compound  symmetry  theory  result
Sc-Pd-Cu compound ScPdCu  No. 107  DFT-r2SCAN  bare intraband plasma frequency ħω_p 4.62 eV; lowest-energy plasmon 10.55 eV; solar-weighted absorptance of an optically thick sample 48 %; light transmittance τv of a 10 nm layer 42 %; width of the photon-energy range with hyperbolic dispersion 0.00 eV; absorptive part ε2 of the interband dielectric function averaged from 800 to 2500 nm 28
yttrium nickel iridium silicide (YNiIr2Si2)  No. 74  DFT-r2SCAN  bare intraband plasma frequency ħω_p 2.92 eV; unscreened plasma energy (minimum over polarisation directions) 2.75 eV; lowest-energy plasmon 19.64 eV; solar-weighted absorptance of an optically thick sample 49 %; light transmittance τv of a 10 nm layer 28 %; width of the photon-energy range with hyperbolic dispersion 0.00 eV
Fe-Ga compound Fe2Ga  No. 194  DFT-r2SCAN  bare intraband plasma frequency ħω_p 5.97 eV; unscreened plasma energy (minimum over polarisation directions) 5.35 eV; lowest-energy plasmon 17.77 eV; negative of the ratio of the real to the imaginary part of the permittivity at 633 nm 0.08; solar-weighted absorptance of an optically thick sample 38 %; light transmittance τv of a 10 nm layer 27 %
PSi2Zr6  No. 189  DFT-r2SCAN  bare intraband plasma frequency ħω_p 2.39 eV; unscreened plasma energy (minimum over polarisation directions) 1.68 eV; lowest-energy plasmon 17.61 eV; negative of the ratio of the real to the imaginary part of the permittivity at 633 nm 0.23; solar-weighted absorptance of an optically thick sample 44 %; light transmittance τv of a 10 nm layer 28 %
Y-Hg-Tl compound YHgTl  No. 164  DFT-r2SCAN  bare intraband plasma frequency ħω_p 2.03 eV; unscreened plasma energy (minimum over polarisation directions) 1.80 eV; lowest-energy plasmon 11.43 eV; solar-weighted absorptance of an optically thick sample 42 %; light transmittance τv of a 10 nm layer 17 %; width of the photon-energy range with hyperbolic dispersion 0.00 eV
Sc3Mg3CuGe2  P-62m  DFT-r2SCAN  bare intraband plasma frequency ħω_p 1.90 eV; unscreened plasma energy (minimum over polarisation directions) 1.40 eV; lowest-energy plasmon 14.55 eV; solar-weighted absorptance of an optically thick sample 45 %; light transmittance τv of a 10 nm layer 20 %; width of the photon-energy range with hyperbolic dispersion 0.27 eV
hafnium rhodium antimonide (HfRh8Sb2)  No. 71  DFT-r2SCAN  bare intraband plasma frequency ħω_p 2.68 eV; unscreened plasma energy (minimum over polarisation directions) 2.39 eV; lowest-energy plasmon 21.39 eV; negative of the ratio of the real to the imaginary part of the permittivity at 633 nm 0.06; solar-weighted absorptance of an optically thick sample 36 %; light transmittance τv of a 10 nm layer 16 %
La-Ir-Cu compound La2IrCu  No. 123  DFT-r2SCAN  bare intraband plasma frequency ħω_p 4.80 eV; unscreened plasma energy (minimum over polarisation directions) 4.14 eV; lowest-energy plasmon 10.89 eV; solar-weighted absorptance of an optically thick sample 43 %; light transmittance τv of a 10 nm layer 21 %; width of the photon-energy range with hyperbolic dispersion 0.00 eV
Fe-Ir compound Fe5Ir  No. 65  DFT-r2SCAN  bare intraband plasma frequency ħω_p 5.41 eV; unscreened plasma energy (minimum over polarisation directions) 5.31 eV; lowest-energy plasmon 15.45 eV; negative of the ratio of the real to the imaginary part of the permittivity at 633 nm 0.09; solar-weighted absorptance of an optically thick sample 39 %; light transmittance τv of a 10 nm layer 22 %
In-Ga-Sn compound In2Ga2Sn  No. 127  DFT-r2SCAN  bare intraband plasma frequency ħω_p 7.74 eV; unscreened plasma energy (minimum over polarisation directions) 6.96 eV; lowest-energy plasmon 12.29 eV; negative of the ratio of the real to the imaginary part of the permittivity at 633 nm 1.8; solar-weighted absorptance of an optically thick sample 12 %; light transmittance τv of a 10 nm layer 11 %
scandium zirconium selenide (Sc2ZrSe)  No. 63  DFT-r2SCAN  bare intraband plasma frequency ħω_p 3.21 eV; unscreened plasma energy (minimum over polarisation directions) 1.65 eV; lowest-energy plasmon 6.64 eV; solar-weighted absorptance of an optically thick sample 49 %; light transmittance τv of a 10 nm layer 26 %; width of the photon-energy range with hyperbolic dispersion 0.00 eV
scandium hafnium germanide (ScHfGe)  No. 129  DFT-r2SCAN  bare intraband plasma frequency ħω_p 3.05 eV; unscreened plasma energy (minimum over polarisation directions) 1.70 eV; lowest-energy plasmon 16.53 eV; solar-weighted absorptance of an optically thick sample 49 %; light transmittance τv of a 10 nm layer 22 %; width of the photon-energy range with hyperbolic dispersion 0.00 eV
Mg-Cu-In compound Mg4CuIn3  No. 123  DFT-r2SCAN  bare intraband plasma frequency ħω_p 8.34 eV; unscreened plasma energy (minimum over polarisation directions) 7.48 eV; lowest-energy plasmon 11.88 eV; negative of the ratio of the real to the imaginary part of the permittivity at 633 nm 1.8; solar-weighted absorptance of an optically thick sample 15 %; light transmittance τv of a 10 nm layer 20 %
ordered Hf0.25Ti0.75Mn  No. 123  DFT-r2SCAN  bare intraband plasma frequency ħω_p 5.49 eV; unscreened plasma energy (minimum over polarisation directions) 5.42 eV; lowest-energy plasmon 17.16 eV; solar-weighted absorptance of an optically thick sample 42 %; light transmittance τv of a 10 nm layer 39 %; width of the photon-energy range with hyperbolic dispersion 0.00 eV
Hf-Fe compound Hf5Fe3  No. 123  DFT-r2SCAN  bare intraband plasma frequency ħω_p 3.33 eV; unscreened plasma energy (minimum over polarisation directions) 2.70 eV; lowest-energy plasmon 18.55 eV; negative of the ratio of the real to the imaginary part of the permittivity at 633 nm 0.00; solar-weighted absorptance of an optically thick sample 44 %; light transmittance τv of a 10 nm layer 25 %
nickel gallium germanide (Ni5Ga2Ge)  No. 139  DFT-r2SCAN  bare intraband plasma frequency ħω_p 3.96 eV; unscreened plasma energy (minimum over polarisation directions) 3.88 eV; lowest-energy plasmon 17.77 eV; negative of the ratio of the real to the imaginary part of the permittivity at 633 nm 0.58; solar-weighted absorptance of an optically thick sample 37 %; light transmittance τv of a 10 nm layer 30 %
Th-Pb compound Th7Pb  No. 225  DFT-r2SCAN  bare intraband plasma frequency ħω_p 4.19 eV; lowest-energy plasmon 11.67 eV; negative of the ratio of the real to the imaginary part of the permittivity at 633 nm 0.68; solar-weighted absorptance of an optically thick sample 23 %; light transmittance τv of a 10 nm layer 14 %; absorptive part ε2 of the interband dielectric function averaged from 800 to 2500 nm 88
Mg6AgGa2  C2/m  DFT-r2SCAN  bare intraband plasma frequency ħω_p 6.44 eV; unscreened plasma energy (minimum over polarisation directions) 6.37 eV; lowest-energy plasmon 11.85 eV; negative of the ratio of the real to the imaginary part of the permittivity at 633 nm 1.2; solar-weighted absorptance of an optically thick sample 17 %; light transmittance τv of a 10 nm layer 15 %
Sc6CSe3S2  C2/m  DFT-r2SCAN  bare intraband plasma frequency ħω_p 3.53 eV; unscreened plasma energy (minimum over polarisation directions) 2.78 eV; lowest-energy plasmon 19.05 eV; solar-weighted absorptance of an optically thick sample 59 %; light transmittance τv of a 10 nm layer 66 %; width of the photon-energy range with hyperbolic dispersion 0.29 eV
CsRb2Te2  Cmcm  r2SCAN+rVV10  bare intraband plasma frequency ħω_p 1.92 eV; unscreened plasma energy (minimum over polarisation directions) 0.01 eV; lowest-energy plasmon 1.46 eV; threshold photon energy ħω_ib for interband absorption 2.57 eV; transparency window width above the plasmon energy 1.11 eV; solar-weighted absorptance of an optically thick sample 78 %
La-Pt-Ga-Al compound LaPt4Ga2Al  No. 166  DFT-r2SCAN  bare intraband plasma frequency ħω_p 4.74 eV; unscreened plasma energy (minimum over polarisation directions) 2.77 eV; lowest-energy plasmon 12.70 eV; negative of the ratio of the real to the imaginary part of the permittivity at 633 nm 0.56; solar-weighted absorptance of an optically thick sample 35 %; light transmittance τv of a 10 nm layer 29 %
C2GePV4  No. 187  DFT-r2SCAN  bare intraband plasma frequency ħω_p 4.04 eV; unscreened plasma energy (minimum over polarisation directions) 3.80 eV; lowest-energy plasmon 22.27 eV; negative of the ratio of the real to the imaginary part of the permittivity at 633 nm 0.02; solar-weighted absorptance of an optically thick sample 44 %; light transmittance τv of a 10 nm layer 27 %
titanium iron phosphide (TiFe2P2)  No. 164  DFT-r2SCAN  bare intraband plasma frequency ħω_p 2.59 eV; lowest-energy plasmon 9.01 eV; solar-weighted absorptance of an optically thick sample 46 %; light transmittance τv of a 10 nm layer 26 %; absorptive part ε2 of the interband dielectric function averaged from 800 to 2500 nm 36
Sr-Ir-Pd-Ga compound Sr2IrPdGa4  No. 38  DFT-r2SCAN  bare intraband plasma frequency ħω_p 4.02 eV; unscreened plasma energy (minimum over polarisation directions) 2.98 eV; lowest-energy plasmon 12.95 eV; negative of the ratio of the real to the imaginary part of the permittivity at 633 nm 0.74; solar-weighted absorptance of an optically thick sample 40 %; light transmittance τv of a 10 nm layer 42 %
CFeGeSc2  No. 123  DFT-r2SCAN  bare intraband plasma frequency ħω_p 2.85 eV; lowest-energy plasmon 15.92 eV; solar-weighted absorptance of an optically thick sample 49 %; light transmittance τv of a 10 nm layer 30 %; absorptive part ε2 of the interband dielectric function averaged from 800 to 2500 nm 29
AsAuTe2Y4  No. 10  r2SCAN+rVV10  bare intraband plasma frequency ħω_p 2.61 eV; unscreened plasma energy (minimum over polarisation directions) 2.51 eV; lowest-energy plasmon 14.99 eV; solar-weighted absorptance of an optically thick sample 60 %; light transmittance τv of a 10 nm layer 57 %; width of the photon-energy range with hyperbolic dispersion 0.00 eV
samarium platinum silicide (SmPtSi)  No. 109  DFT-r2SCAN  bare intraband plasma frequency ħω_p 3.91 eV; unscreened plasma energy (minimum over polarisation directions) 3.67 eV; lowest-energy plasmon 15.17 eV; negative of the ratio of the real to the imaginary part of the permittivity at 633 nm 0.35; solar-weighted absorptance of an optically thick sample 44 %; light transmittance τv of a 10 nm layer 42 %
La-Au-Al compound La2AuAl3  No. 194  DFT-r2SCAN  bare intraband plasma frequency ħω_p 3.42 eV; unscreened plasma energy (minimum over polarisation directions) 2.92 eV; lowest-energy plasmon 12.98 eV; negative of the ratio of the real to the imaginary part of the permittivity at 633 nm 0.10; solar-weighted absorptance of an optically thick sample 38 %; light transmittance τv of a 10 nm layer 19 %
zirconium palladium silicide (Zr2PdSi2)  No. 12  DFT-r2SCAN  bare intraband plasma frequency ħω_p 2.79 eV; unscreened plasma energy (minimum over polarisation directions) 2.43 eV; lowest-energy plasmon 17.50 eV; solar-weighted absorptance of an optically thick sample 47 %; light transmittance τv of a 10 nm layer 25 %; width of the photon-energy range with hyperbolic dispersion 0.00 eV
Y-Sc-Pt-Cu compound YScPtCu  No. 38  DFT-r2SCAN  bare intraband plasma frequency ħω_p 3.84 eV; unscreened plasma energy (minimum over polarisation directions) 3.13 eV; lowest-energy plasmon 12.06 eV; negative of the ratio of the real to the imaginary part of the permittivity at 633 nm 0.40; solar-weighted absorptance of an optically thick sample 39 %; light transmittance τv of a 10 nm layer 36 %
Sc-Cu-Zn compound Sc4CuZn  No. 123  DFT-r2SCAN  bare intraband plasma frequency ħω_p 3.17 eV; unscreened plasma energy (minimum over polarisation directions) 2.58 eV; lowest-energy plasmon 13.17 eV; negative of the ratio of the real to the imaginary part of the permittivity at 633 nm 0.01; solar-weighted absorptance of an optically thick sample 44 %; light transmittance τv of a 10 nm layer 33 %
Mg-Rh-Pd compound Mg6RhPd2  No. 164  DFT-r2SCAN  bare intraband plasma frequency ħω_p 5.57 eV; unscreened plasma energy (minimum over polarisation directions) 5.22 eV; lowest-energy plasmon 12.76 eV; negative of the ratio of the real to the imaginary part of the permittivity at 633 nm 0.66; solar-weighted absorptance of an optically thick sample 29 %; light transmittance τv of a 10 nm layer 32 %